Computed values

At the r²SCAN+rVV10 level, CaCN2 (11-20) [R-3m] covered by YScO3 (001) [Pnma] shows a separation work of 1.47 J/m^2, a shortest interfacial contact distance of 2.15 Å and an interface dipole of 0.985 eV.
At the r²SCAN+rVV10 level, P63/mmc Ru(10-10) on Cmcm YSi(010), fit 2 shows a separation work of 4.19 J/m^2, a shortest interfacial contact distance of 2.44 Å and a junction contact potential of 2.36 eV.
At the r²SCAN+rVV10 level, MoTe2 (0001) [P63/mmc] covered by CdS (10-10) [P63mc] shows a separation work of 0.280 J/m^2, a shortest interfacial contact distance of 3.38 Å and an interface dipole of 0.430 eV.
At the r²SCAN+rVV10 level, Ia-3 Dy2O3(110) on P42/nmc ZrO2(100) shows a separation work of 3.14 J/m^2, a shortest interfacial contact distance of 2.09 Å and an interface dipole of -1.14 eV.
At the r²SCAN+rVV10 level, MgH2 (100) [P42/mnm] covered by RuB2 (001) [Pmmn] (remark: this method failed a lab check: work of separation) shows a separation work of 2.44 J/m^2.
At the r²SCAN+rVV10 level, Ba2Nb5O9 (001) [P4/mmm] covered by Ag (100) [Fm-3m] shows a separation work of 1.18 J/m^2, a shortest interfacial contact distance of 2.53 Å and a junction contact potential of 1.27 eV.
According to r²SCAN+rVV10, YPtSb (110) [F-43m] covered by PtGe (101) [Pnma] (remark: this method failed a lab check: work of separation) has a separation work of 2.18 J/m^2.
At the r²SCAN+rVV10 level, the interface between Ru (0001) and CaO (001) (remark: this method failed a lab check: a work of adhesion's change between two substrates) shows an ideal work of separation (W_sep) of 1.05 J/m^2, a min(W_sep, 2γ_metal) of 1.05 J/m^2 and an equilibrium wetting angle θ_eq of 132 degrees.
At the r²SCAN+rVV10 level, CoSi (100) [P213] covered by CoAl (100) [Pm-3m] shows a separation work of 4.91 J/m^2, a shortest interfacial contact distance of 2.14 Å and a junction contact potential of -0.171 eV.
At the r²SCAN+rVV10 level, KLaTe2 (10-14) [R-3m] covered by Ca (111) [Fm-3m] (remark: this method failed a lab check: work of separation) shows a separation work of 0.674 J/m^2.
According to r²SCAN+rVV10, Fm-3m GeTe(100) on P4/nmm PrOBr(001) has a separation work of 0.378 J/m^2, a shortest interfacial contact distance of 3.21 Å and an interface dipole of 0.0434 eV.
At the r²SCAN+rVV10 level, R-3m CaCN2(11-20) on Fm-3m Rb2O(110), fit 3 shows a separation work of 1.09 J/m^2, a shortest interfacial contact distance of 2.13 Å and an interface dipole of 1.41 eV.
According to r²SCAN+rVV10, SrHCl (001) [P4/nmm] covered by PbS (100) [Fm-3m] has a separation work of 0.428 J/m^2, a shortest interfacial contact distance of 2.94 Å and an interface dipole of -0.448 eV.
According to r²SCAN+rVV10, P-4m2 Si3Ge(112) [diamond structure (110)] on R-3m Sb2Te3(0001) has a separation work of 0.609 J/m^2, a shortest interfacial contact distance of 2.56 Å and an interface dipole of 0.329 eV.
At the r²SCAN+rVV10 level, Mg (10-10) [P63/mmc] covered by MoB (001) [I41/amd] shows a separation work of 2.46 J/m^2, a shortest interfacial contact distance of 2.19 Å and a junction contact potential of 1.07 eV.
According to r²SCAN+rVV10, HfN (100) [Fm-3m] covered by Nb (100) [Im-3m] has a separation work of 4.71 J/m^2, a shortest interfacial contact distance of 2.24 Å and a junction contact potential of 1.80 eV.
At the r²SCAN+rVV10 level, BaTiO3 (100) [P4mm] covered by Pr2O2S (01-11) [P-3m1] shows a separation work of 1.72 J/m^2, a shortest interfacial contact distance of 1.94 Å and an interface dipole of -0.853 eV.
At the r²SCAN+rVV10 level, Rb2TeCl6 (100) [Fm-3m] covered by HfO2 (001) [Pbca], fit 2 shows a separation work of 0.475 J/m^2, a shortest interfacial contact distance of 2.60 Å and an interface dipole of 3.41 eV.
At the r²SCAN+rVV10 level, P213 ZrOS(100) on Fm-3m YN(100) shows a separation work of 1.75 J/m^2, a shortest interfacial contact distance of 2.10 Å and an interface dipole of 0.228 eV.
According to r²SCAN+rVV10, Ni3Si (100) [Pm-3m] covered by Li (100) [Im-3m], fit 4 has a separation work of 2.73 J/m^2, a shortest interfacial contact distance of 2.45 Å and a junction contact potential of -1.95 eV.
At the r²SCAN+rVV10 level, R-3m RbLuO2(10-11) on P42/mnm SnO2(110) shows a separation work of 0.391 J/m^2, a shortest interfacial contact distance of 2.72 Å and an interface dipole of -2.99 eV.
According to r²SCAN+rVV10, PtTe (0001) [R-3m] covered by Pt (110) [Fm-3m] has a separation work of 2.19 J/m^2, a shortest interfacial contact distance of 2.48 Å and a junction contact potential of 0.661 eV.
At the r²SCAN+rVV10 level, BaTiO3 (210) [P4mm] covered by KNdS2 (10-14) [R-3m] shows a separation work of 1.24 J/m^2, a shortest interfacial contact distance of 2.40 Å and an interface dipole of -0.109 eV.
According to r²SCAN+rVV10, LaInO3 (100) [Pnma] covered by WSi2 (001) [I4/mmm] (remark: this method failed a lab check: work of separation) has a separation work of 2.46 J/m^2.
At the r²SCAN+rVV10 level, Zr (0001) [P63/mmc] covered by Ru (0001) [P63/mmc], fit 2 shows a separation work of 5.09 J/m^2, a shortest interfacial contact distance of 2.48 Å and a junction contact potential of 0.762 eV.
At the r²SCAN+rVV10 level, P-4m2 Ga2AsP(001) [zincblende (100)] on F-43m BN(100) shows a separation work of 1.41 J/m^2, a shortest interfacial contact distance of 1.89 Å and an interface dipole of -0.0715 eV.
According to r²SCAN+rVV10, Cu (100) [Fm-3m] covered by ZrH2 (101) [I4/mmm], fit 3 has a separation work of 2.48 J/m^2, a shortest interfacial contact distance of 1.74 Å and a junction contact potential of -0.863 eV.
According to r²SCAN+rVV10, Na3P (10-10) [P63/mmc] covered by Ag (111) [Fm-3m], fit 2 (remark: this method failed a lab check: work of separation) has a separation work of 0.680 J/m^2.
At the r²SCAN+rVV10 level, IrP3 (110) [Im-3] covered by GaAs (110) [F-43m] shows a separation work of 1.70 J/m^2, a shortest interfacial contact distance of 2.25 Å and an interface dipole of 0.202 eV.
At the r²SCAN+rVV10 level, InSb (110) [F-43m] covered by ZnWO4 (111) [P2/c] shows a separation work of 0.410 J/m^2, a shortest interfacial contact distance of 2.16 Å and an interface dipole of 0.971 eV.
At the r²SCAN+rVV10 level, P42/nmc ZrO2(100) on Cmc21 Gd3GaO6(110) shows a separation work of 1.98 J/m^2, a shortest interfacial contact distance of 2.11 Å and an interface dipole of 0.881 eV.
According to r²SCAN+rVV10, MoB2 (10-14) [R-3m] covered by Na (111) [Im-3m] has a separation work of 1.43 J/m^2, a shortest interfacial contact distance of 2.61 Å and a junction contact potential of -2.11 eV.